DFT results

* FeMoO6Sr2 [P4/mmm]: rev-vdW-DF2 D(E) averaged from about 0.2 eV below to about 0.2 eV above E_F 0.310 states/eV per atom, spin polarization ratio near the Fermi energy -43.88 %, largest on-site spin moment 3.373 Bohr magnetons
* AgHfZr [I4mm]: MS-PBEl D(E) averaged from about 0.2 eV below to about 0.2 eV above E_F 0.448 states/eV per atom, mean Fermi speed 4.476 10⁵ m/s
* orthorhombic Cu3Ge, -1% (001) biaxial strain: DFT-PBEsol D(E) averaged from about 0.2 eV below to about 0.2 eV above E_F 0.276 states/eV per atom, strain energy per atom 1.800 meV per atom, average of the two in-plane principal stresses (tension taken as positive) -2.065 GPa
* PbTi5 [Cmmm], constrained to the Ti5Ge lattice: DFT (r2SCAN) D(E) averaged from about 0.2 eV below to about 0.2 eV above E_F 0.997 states/eV per atom
* In4NP2Sb [Pm]: DFT (r2SCAN) D(E) averaged from about 0.2 eV below to about 0.2 eV above E_F 0.156 states/eV per atom
* V2MoC2 [Cmc21]: DFT (LDA) D(E) averaged from about 0.2 eV below to about 0.2 eV above E_F 0.570 states/eV per atom
* Ca2InPt2 [C2/c], +1% (100) biaxial strain: hybrid DFT (HSE06) D(E) averaged from about 0.2 eV below to about 0.2 eV above E_F 0.279 states/eV per atom, strain energy per atom 1.560 meV per atom, average of the two in-plane principal stresses (tension taken as positive) 1.076 GPa
* IrNi [I41/amd]: r2SCAN-L D(E) averaged from about 0.2 eV below to about 0.2 eV above E_F 1.169 states/eV per atom, mean Fermi speed 3.269 10⁵ m/s
* TiMoCo [P3m1], on the lattice of WMoCo: mBEEF D(E) averaged from about 0.2 eV below to about 0.2 eV above E_F 1.004 states/eV per atom, mean Fermi speed 2.813 10⁵ m/s, spin polarization ratio near the Fermi energy -8.46 %, largest on-site spin moment 1.689 Bohr magnetons
* Nb2MnFeIr2Al2 [P-4m2]: MS1 D(E) averaged from about 0.2 eV below to about 0.2 eV above E_F 0.190 states/eV per atom, spin polarization ratio near the Fermi energy 84.59 %, largest on-site spin moment 1.360 Bohr magnetons
* rock-salt GaTe, at 4 GPa: v2-sregTM D(E) averaged from about 0.2 eV below to about 0.2 eV above E_F 0.378 states/eV per atom, mean Fermi speed 11.81 10⁵ m/s
* Au2V [Immm]: BEEF-vdW (remark: not the ground state; doubtful: it relaxed to a cell whose proportions differ from the given one's by over 8%) D(E) averaged from about 0.2 eV below to about 0.2 eV above E_F 1.136 states/eV per atom, mean Fermi speed 2.201 10⁵ m/s, spin polarization ratio near the Fermi energy 69.12 %, largest on-site spin moment 1.927 Bohr magnetons
* NiAl3 [Pmmm]: DFT-PBEsol D(E) averaged from about 0.2 eV below to about 0.2 eV above E_F 0.386 states/eV per atom, mean Fermi speed 7.889 10⁵ m/s
* Co3Ni2PtW2 [Pmm2]: DFT (LDA) D(E) averaged from about 0.2 eV below to about 0.2 eV above E_F 0.796 states/eV per atom
* Al2Ba3In4 [C2/m], at 3 GPa: DFT-PBEsol D(E) averaged from about 0.2 eV below to about 0.2 eV above E_F 0.497 states/eV per atom
* MgPd2Zr [Cmmm]: DFT (r2SCAN) D(E) averaged from about 0.2 eV below to about 0.2 eV above E_F 0.618 states/eV per atom
* GaSn3 [Pm-3m]: DFT-PBEsol D(E) averaged from about 0.2 eV below to about 0.2 eV above E_F 0.536 states/eV per atom
* Ni6SiV [P4/mmm]: MS0 D(E) averaged from about 0.2 eV below to about 0.2 eV above E_F 0.692 states/eV per atom
* Ge2LaNi2Ti [P-3m1]: DFT (r2SCAN) D(E) averaged from about 0.2 eV below to about 0.2 eV above E_F 0.589 states/eV per atom
* Ge3Pb [P-4m2], constrained to the SnGe3 lattice: SCAN D(E) averaged from about 0.2 eV below to about 0.2 eV above E_F 0.079 states/eV per atom
* Ag2Ca3Ga [P4/mmm], +2% (100) biaxial strain: DFT (r2SCAN) D(E) averaged from about 0.2 eV below to about 0.2 eV above E_F 0.566 states/eV per atom, strain energy per atom 5.245 meV per atom, average of the two in-plane principal stresses (tension taken as positive) 1.658 GPa
* Ni3In2 [P-3m1]: LDA+SOC D(E) averaged from about 0.2 eV below to about 0.2 eV above E_F 0.819 states/eV per atom
* Ge2SeSnTe2 [P-3m1], +1% (11-20) biaxial strain: OFR2 D(E) averaged from about 0.2 eV below to about 0.2 eV above E_F 0.024 states/eV per atom
* Mo2Ru3W3 [Pm]: M06-SX D(E) averaged from about 0.2 eV below to about 0.2 eV above E_F 0.516 states/eV per atom
* Ga2GeSiY3 [Cm]: DFT-PBEsol D(E) averaged from about 0.2 eV below to about 0.2 eV above E_F 0.529 states/eV per atom
* ordered Mg0.5Cd0.5Pd2Ga [P4/mmm]: LDA (VWN) D(E) averaged from about 0.2 eV below to about 0.2 eV above E_F 0.399 states/eV per atom
* Hf4N4W [I4/m], +3.6% (100) biaxial strain: DFT (LDA) D(E) averaged from about 0.2 eV below to about 0.2 eV above E_F 0.220 states/eV per atom
* CN4Ru2Ta3 [P3m1]: HSE12s D(E) averaged from about 0.2 eV below to about 0.2 eV above E_F 0.497 states/eV per atom
* Ru2NiAl2 [I4mm], +2.4% uniaxial strain along [001]: DFT (r2SCAN) D(E) averaged from about 0.2 eV below to about 0.2 eV above E_F 1.002 states/eV per atom, strain energy per atom 3.966 meV per atom, uniaxial stress σ (positive in tension) 4.000 GPa
* Sn2NbSe2Te4 [P3m1]: DFT (LDA) D(E) averaged from about 0.2 eV below to about 0.2 eV above E_F 0.511 states/eV per atom
* SeSiTa2Te [P3m1], -1% axial strain in the [1-100] direction: rev-vdW-DF2 D(E) averaged from about 0.2 eV below to about 0.2 eV above E_F 0.266 states/eV per atom, strain energy per atom 0.888 meV per atom, uniaxial stress σ (positive in tension) -1.315 GPa
* Mg2NbO3 [P-3m1]: DFT (LDA) D(E) averaged from about 0.2 eV below to about 0.2 eV above E_F 0.165 states/eV per atom